First-principles data

Crystal	Symmetry	System	Functional	Valence band maximum below the vacuum level [eV]
VCu3TeS3(0001) surface	R3m	terminated by 3 Cu, with 3 S beneath, from the bulk band edges	r2SCAN	5.69